| formula | system | theory | remark | log₁₀ of the net reaction rate per surface site (s⁻¹) at 150 °C, side reactions ignored | log₁₀ of the net reaction rate per surface site (s⁻¹) at 250 °C, side reactions ignored | log₁₀ of the net reaction rate per surface site (s⁻¹) at 350 °C, side reactions ignored |
|---|---|---|---|---|---|---|
| amorphous SiO2 with 4.1 OH per nm² | reaction O-H* + HfCl4 → O-HfCl3* + HCl at a full inhibitor layer of butanoic acid (bound by nPrCOOH + OH* → C4H7O2* + H2O; 3.4 per nm²), less one molecule per cell,, 1.45 nm² cell, gas at 10 Pa | transition-state theory on optB88-vdW//r²SCAN+rVV10 | not checked against measurements; an unconfirmed saddle; one patch of a glass that a learned potential made; the separated products may be too high; the slab has a lower form; with estimated vibrations | 2.5 | 4.1 | 4.1 |
| amorphous Si₃N₄ with surface densities of 4.3 NH₂ and 4.3 NH per nm² | reaction Mo(CO)6 → Mo(CO)5* + CO at a full inhibitor layer of 1,2,4-triazole (bound by triazole + NH2* → C2H2N3* + NH3; 3.4 per nm²), 1.16 nm² cell, gas at 10 Pa | transition-state theory on r²SCAN+rVV10 | not checked against measurements; its edge-sharing tetrahedra may be unusually reactive; one patch of a glass that a learned potential made; the slab has a lower form; with estimated vibrations | -13.8 | -11.3 | -9.5 |